monoclinic ordered GaTe0.5Se0.5 (C2/m), two-dimensional (2D) nanosheet, 1 layer thick by r2SCAN+rVV10 -> ionization potential 5.76 eV
Mg4Cu5Zn (P4/mmm), (110) surface, 6.5 Å film by HSEsol -> work function φ 4.08 eV
cubic NbCoNiAl (F-43m) by TM -> total magnetic moment per atom 0.34 μ_B/atom
rhombohedral CoPt2Pd (R-3m) by PET-OMat-S (machine-learned potential) -> min. optical phonon freq. at Γ (imag. as negative) 56.61 cm⁻¹
Ta3AlC2 MAX phase, Li(Al), site fraction 1/8 by HSE06 hybrid DFT (remark: doubtful) -> ΔE_sub 1.57 eV
tetragonal Ti3MoCo2 (P4/mmm), (101)-oriented surface, 8.6 Å slab by HISS -> work function φ 3.94 eV
tetragonal MnAlSi (P4/nmm), (001)-oriented surface, 17.1 Å slab by v2-sregTM -> DOS within ~0.2 eV of E_F 0.372 states/eV per atom, near-E_F spin polarization -19.57 %, max. atomic spin moment m_s 1.824 μ_B
tetragonal PtCu2Al (I-4m2), Cu(Pt)^0, supercell of 32 atoms by mBEEF -> DOS within ~0.4 eV of E_F 0.335 states/eV per atom
Au4Cu3 (I4/mmm) by PET-OMat-S (machine-learned potential) -> atomic volume 15.3 Å^3/atom
Ta5Co (C2/m), (100) surface, 4.8 Å film by HSE06 hybrid DFT (remark: doubtful: it includes the strain energy of another functional's geometry) -> surface energy 2.73 J m-2
tetragonal platinum monoboride (I4/mmm), (100)-oriented surface, 7.6 Å slab by DFT-LDA -> DOS within ~0.2 eV of E_F 0.462 states/eV per atom
tetragonal AgSnBi (I4mm), (100)-oriented surface, 8.4 Å slab by HSE06 hybrid DFT -> DOS within ~0.2 eV of E_F 0.428 states/eV per atom
Gd2S3-type yttrium oxide (Pnma), (001)-oriented surface, 19.2 Å slab by r2SCAN meta-GGA -> surface energy 2.03 J m-2 [experiment: Y2O3 (cubic, Ia-3): mean surface energy 1.66 J/m² (surface enthalpy)]
orthorhombic LaNiAu2 (Cmcm), (001)-oriented surface, 3.7 Å slab by r2SCAN+rVV10 -> DOS within ~0.2 eV of E_F 0.628 states/eV per atom
L10 AuCu (P4/mmm) by DFT (PBEsol) (remark: doubtful) -> average Fermi velocity 9.291 10⁵ m/s
monoclinic Ge10SnSi3C2 (Cm) by PET-MAD-S 1.6 (machine-learned potential) -> longitudinal wave velocity of the polycrystalline aggregate 5.548 km/s, polycrystalline shear wave velocity 3.222 km/s, elastic-constant Debye temperature T_D 394.4 K
tetragonal Mg4MnPd5 (P4/mmm), (110)-oriented surface, 4.3 Å slab by r2SCAN+rVV10 (remark: not the ground state) -> surface energy 1.45 J m-2
orthorhombic Y4AsTe3 (Cmmm), Ni(As), site fraction 1/4 by HSEsol -> DOS within ~0.4 eV of E_F 0.365 states/eV per atom
orthorhombic SrAu2Ge2 (Cmme) by HSE06 hybrid DFT -> DOS within ~0.4 eV of E_F 0.335 states/eV per atom
orthorhombic Nb8Pd (Fmmm), (001)-oriented surface, 20.6 Å slab by OFR2 -> work function φ 4.53 eV
Ti3Se (Cmcm), (010) surface, 4.7 Å film by r2SCAN meta-GGA -> work function φ 3.77 eV
cubic copper (Fm-3m), Cd(Cu), site fraction 1/27 by PET-OMat-S (machine-learned potential) -> ΔE_sub 0.54 eV
tetragonal Sr3Co2O4Cl2 (I4/mmm) by r2SCAN+rVV10 (remark: doubtful: it includes the strain energy of another functional's geometry) -> formation energy from the elements -2.33 eV atom⁻¹
Sr2MgIn2 (P4/mbm), (100) surface, 11.9 Å film by DFT (PBEsol) -> surface energy 0.66 J m-2